Calculated properties

Q: What does ωB97X-D3(BJ) give for the gas-phase ligand-exchange TS for SnCl4 + Zn(C2H5)2 → Sn(C2H5)Cl3 + Zn(C2H5)Cl (singlet path)?
A: The Sn-Cl distance (breaking bond) is 2.32 Å, the Sn-Cl Mayer bond order (breaking bond) is 0.92, the Zn-C distance (breaking bond) is 2.01 Å, the Zn-C Mayer bond order (breaking bond) is 0.78, the Sn-C distance (forming bond) is 2.79 Å and the Sn-C Mayer bond order (forming bond) is 0.26.

Q: What does ωB97X-D3(BJ) give for gaseous SnClBr3 (name: tribromochlorotin)?
A: The Sn-Cl distance is 2.285 Å, the Sn-Br distance (center to ligand) is 2.419 Å, the Br-Sn-Br angle is 110 degrees and the Br-Sn-Cl angle is 109 degrees.

Q: What does ωB97X-D3(BJ) give for gaseous SnCl(NMe2)2⁺ (singlet, cation of: chlorobis(dimethylamido)tin) (remark: a ground state's spin is unsure)?
A: The Sn-Cl distance is 2.249 Å, the Sn-N distance (center to ligand) is 1.923 Å, the Cl-Sn-N angle is 115 degrees and the N-Sn-N angle is 130 degrees.

Q: What does ωB97X-D3(BJ) give for gaseous SnCl2(NHMe2) (name: dichloro(dimethylamine)tin)?
A: The Sn-Cl distance (center to ligand) is 2.404 Å, the Sn-N distance is 2.334 Å, the Cl-Sn-Cl angle is 96 degrees and the Cl-Sn-N angle is 85 degrees.

Q: What does ωB97X-D3(BJ) give for gas-phase ligand exchange between SnCl2 and BH3 to form SnHCl and BH2Cl?
A: The Sn-Cl distance (reacting bond in the first reactant) is 2.35 Å, the Sn-Cl Mayer bond order (reacting bond in the first reactant) is 1.01, the Hirshfeld charge on the Sn in the first reactant is 0.49 e, the B-H distance (reacting bond in the second reactant) is 1.20 Å, the B-H Mayer bond order (reacting bond in the second reactant) is 0.98 and the Hirshfeld charge on the B in the second reactant is 0.18 e.

Task: estimate the ωB97X-D3(BJ) result for gaseous SnCl3⁺ (singlet, cation of: tin trichloride).
Answer: Sn-Cl distance (center to ligand) 2.215 Å and Cl-Sn-Cl angle 120 degrees

Q: What does PBE0-D3(BJ) give for gaseous SnCl2(NH2)2?
A: The Sn-Cl distance (centre to ligand) is 2.324 Å, the Sn-N distance (centre to ligand) is 1.999 Å, the intrinsic atomic orbital charge on the central Sn is 1.44 e and the Bader charge on the central Sn is 2.12 e.

Q: What does ωB97X-D3(BJ) give for gas-phase ligand exchange between SnCl4 and Al(CH3)3 to form Sn(CH3)Cl3 and Al(CH3)2Cl?
A: The Sn-Cl distance (reacting bond in the first reactant) is 2.28 Å, the Sn-Cl Mayer bond order (reacting bond in the first reactant) is 1.04, the Hirshfeld charge on the Sn in the first reactant is 0.56 e, the Al-C distance (reacting bond in the second reactant) is 1.96 Å, the Al-C Mayer bond order (reacting bond in the second reactant) is 1.05 and the Hirshfeld charge on the Al in the second reactant is 0.59 e.

Q: What does PBE0-D3(BJ) give for gaseous SnCl3?
A: The Sn-Cl distance (centre to ligand) is 2.331 Å, the intrinsic atomic orbital charge on the central Sn is 1.00 e and the Bader charge on the central Sn is 1.58 e.

Q: What does PBE0-D3(BJ) give for gaseous SnCl2(NH3)?
A: The Sn-Cl distance (centre to ligand) is 2.421 Å, the Sn-N distance (centre to ligand) is 2.376 Å, the intrinsic atomic orbital charge on the central Sn is 0.71 e and the Bader charge on the central Sn is 1.20 e.

Task: estimate the PBE0-D3(BJ) result for gaseous SnCl(NMe2)3.
Answer: Sn-Cl distance (centre to ligand) 2.371 Å, Sn-N distance (centre to ligand) 2.006 Å, intrinsic atomic orbital charge on the central Sn 1.43 e and Bader charge on the central Sn 2.12 e

Q: What does ωB97X-D3(BJ) give for the transition state of the gas-phase abstraction reaction between SnCl4 and CH3 to give SnCl3 and CH3Cl (doublet path)?
A: The Sn-Cl distance (breaking bond) is 2.44 Å, the Sn-Cl Mayer bond order (breaking bond) is 0.77, the C-Cl distance (forming bond) is 2.16 Å and the C-Cl Mayer bond order (forming bond) is 0.43.

Task: estimate the ωB97X-D3(BJ) result for gas-phase ligand exchange between SnCl4 and Al(C2H5)3 to form Sn(C2H5)Cl3 and Al(C2H5)2Cl.
Answer: Sn-Cl distance (reacting bond in the first reactant) 2.28 Å, Sn-Cl Mayer bond order (reacting bond in the first reactant) 1.04, Hirshfeld charge on the Sn in the first reactant 0.56 e, Al-C distance (reacting bond in the second reactant) 1.96 Å, Al-C Mayer bond order (reacting bond in the second reactant) 1.03 and Hirshfeld charge on the Al in the second reactant 0.57 e

Task: estimate the PBE0-D3(BJ) result for gaseous SnCl2(OH)2.
Answer: Sn-Cl distance (centre to ligand) 2.306 Å, Sn-O distance (centre to ligand) 1.932 Å, intrinsic atomic orbital charge on the central Sn 1.61 e and Bader charge on the central Sn 2.28 e

Q: What does ωB97X-D3(BJ) give for the gas-phase protonolysis TS for SnCl4 + N2H4 → Sn(NH2NH)Cl3 + HCl (singlet path)?
A: The Sn-Cl distance (breaking bond) is 3.12 Å, the Sn-Cl Mayer bond order (breaking bond) is 0.24, the H-N distance (breaking bond) is 1.48 Å, the H-N Mayer bond order (breaking bond) is 0.22, the Sn-N distance (forming bond) is 2.06 Å and the Sn-N Mayer bond order (forming bond) is 0.93.

Q: What does ωB97X-D3(BJ) give for gaseous SnCl3(StBu)⁺ (doublet, cation of: (tert-butanethiolato)trichlorotin)?
A: The Sn-Cl distance (center to ligand) is 2.258 Å, the Sn-S distance is 2.498 Å, the smallest Cl-Sn-Cl angle is 114 degrees, the largest Cl-Sn-Cl angle is 115 degrees, the smallest Cl-Sn-S angle is 100 degrees and the largest Cl-Sn-S angle is 108 degrees.